{"formula": "Ga3As2Sb", "sg": "Imm2, orthorhombic", "case": "-3% biaxial strain parallel to (100)", "xc": "revPBE+D3(BJ)", "E_strain [meV/atom]": 19.08, "average in-plane stress (tensile positive) [GPa]": -4.233}